r2SCAN run on Si: silicon with 1 B, 1 N and 2 H added, and 1 Si removed, structure a5ab10 finished: relative energy (starting structure = 0) = -3.40 eV
r2SCAN run on HfO2: monoclinic HfO2 with 1 N and 1 H added, structure 0c184a finished: relative energy (starting structure = 0) = -1.50 eV